DFT results

Compound; System; Theory; Remark; Result
hydroxylated wurtzite ZnO(0001), with 5.6 bridging OH per nm²; "reaction O-ZnCl* + H2O → O-Zn(OH)* + HCl (co-reactant's ligand exchange; following O-H* + ZnCl2 → O-ZnCl* + HCl; the grafted Zn is bonded to one O and one OH of the surface), 1.08 nm² cell"; r2SCAN+rVV10; "other bonds change too; the polar slab has an unscreened field; the reference surface relaxed to a lower form; the surface rearranged as it relaxed"; change in zero-point energy from isolated reactants to isolated products -0.04 eV
β-Si₃N₄(0001) surface with 6.0 NH₂ and 6.0 NH groups per nm²; "etch step (*N)Si(OH)3 + H2O(g) + NH3(g) → *NH + NH3(g) + Si(OH)4(g) (H2O breaking the last Si-N back bond, with NH3 as the proton's relay; once the site has reacted with 2 H2O), 1.50 nm² cell"; r2SCAN+rVV10; -; zero-point vibrational energy correction to the overall reaction energy, separated reactants to separated products 0.04 eV
(100)-oriented Si₀.₅Ge₀.₅ with a 2×1 surface whose dimer atoms each carry one F; "etch step (*Si)GeF3 + *Ge-F → *Si + *Ge + GeF4(g) (GeF4 leaving, with a neighbour's F; once the site has reacted with 2 F2), at the Ge that starts bonded to F at 1.70, F at 1.76, F at 1.76, F at 2.27 and Si at 2.37 Å, whose 2.37 Å bond breaks, 1.22 nm² cell"; r2SCAN+rVV10; "may include the relief of strain in an etched pit; one random arrangement of the alloy"; zero point correction to the reaction energy (separated products) -0.05 eV
bare Cu2O(111); etch step HCl(g) → Cl (on 1 Cu) + H (on 1 O), with the surface's Cu-Cu formed, and Cu-Cu parted (HCl splitting its H-Cl bond, starting over Cu and O), 1.24 nm² cell; r2SCAN+rVV10; the surface is metastable, as it has a lower form; ZPE correction to the reaction energy (separated reactants → product) 0.14 eV
vitreous CaMgSi₂O₆; reaction Si-O + NH3 → Si-NH2 + H-O of one molecule with one Si-O bond, at one 1.62 Å bond picked for a low transition state, with the attacked Si bonded to 4 O, and the leaving O to 1 Si, 2 Mg and 1 Ca at angles of 77°, 96° and 147° to the bond; r2SCAN+rVV10; "a learned potential made the glass; other bonds change too; the attacked bond doesn't fully break"; zero-point vibrational energy correction to the reaction energy (isolated molecule and bare glass as reactants) 0.14 eV
α-cristobalite SiO₂(101) with a single-silanol surface concentration of 4.9 × 10¹⁴ cm⁻²; "reaction O-Si(OEt)3* + OH → O-Si(OEt)2(OCHMe)* + H2O (hydrogen abstraction by a radical; following O-H* + Si(OEt)4 → O-Si(OEt)3* + EtOH; the grafted Si is bonded to one O of the surface), 1.63 nm² cell"; r2SCAN+rVV10; -; change in zero-point energy from isolated reactants to isolated products -0.05 eV
amorphous La2Si2O7; reaction La-O + HBr → La-Br + H-O of one molecule with one La-O bond, at one 2.4 Å bond picked for a low transition state, with the attacked La bonded to 9 O, and the leaving O to 1 Si and 2 La at angles of 103° and 134° to the bond; r2SCAN+rVV10; "a learned potential made the glass; other bonds change too; the molecule falls apart with no barrier; the attacked bond doesn't fully break"; zero-point vibrational energy correction to the reaction energy (isolated molecule and bare glass as reactants) 0.16 eV
germanium (100)-(2×1) with a single hydrogen on each dimer atom; etch step (*Ge)2(*GeH)GeF + F(g) → (*Ge)2GeF2 + *GeH• (F• breaking the Ge-Ge dimer bond), 1.28 nm² cell; r2SCAN+rVV10; -; zero-point energy correction to the reaction energy, from separated reactants to product 0.03 eV